formula  symmetry  functional  average volume per atom [Å³/atom]
Mg4WTe3O16  C2  DFT-r2SCAN  11
InSnBi  F-43m  rMS-RPBEl  34
MoCu<sub>4</sub>Ni<sub>3</sub>  Pmm2  r2SCAN+rVV10  12
La<sub>3</sub>Pd<sub>2</sub>Si<sub>2</sub>N<sub>3</sub>  I4/mmm  DFT-r2SCAN  17